Computed values

## CoRuP2 in P21/m, temperature: 1600
PET-MAD results
spread in axial thermal expansivity (largest minus smallest) from 300 to 1600 K, by molecular dynamics with a foundation-model potential: 2.1 ppm/°C

## intermetallic TiMnCo in Imma, temperature: 1600
PET-OMat results
spread in axial thermal expansivity (largest minus smallest) from 300 to 1600 K, by molecular dynamics with a foundation-model potential: 9.6 ppm/°C

## intermetallic Sc2Fe2RuAl in Cmcm, temperature: 1600
PET-OMat results
spread in axial thermal expansivity (largest minus smallest) from 300 to 1600 K, by molecular dynamics with a foundation-model potential: 5.1 ppm/°C